| Compound | System | Method | Remark | Result |
|---|---|---|---|---|
| hydroxylated anatase TiO2(001) (4.7 terminal OH nm⁻²) | reaction O-H* + O-Ti(OMe)3* → (O)2Ti(OMe)2* + MeOH (later ligand exchange; following O-H* + Ti(OMe)4 → O-Ti(OMe)3* + MeOH; the grafted Ti is bonded to one O and one OH of the surface), periodic surface cell, 1.28 nm² | HSE06-D3(BJ)//r2SCAN+rVV10 | r2SCAN+rVV10 missed its lab check on barriers; may be largely strain; other bonds change too | overall activation energy, largest rise from any state to a later one, with desorption included 1.23 eV |
| outward diffusion of F at the Sc-terminated ScSi(010) surface | axes c < a < b, 1.7 F atoms/nm², from its most stable site up to 2.15 Å deep to that on the surface | BEEF-vdW on rescaled rev-vdW-DF2 geometries | not checked against measurements; run without spin, though it may be magnetic; metastable, as a structure with a displaced host atom lies lower; a lower minimum on the inner side makes the barrier from there higher; the saddle leads to a state with a displaced host atom | overall activation energy (no ZPE) 0.16 eV |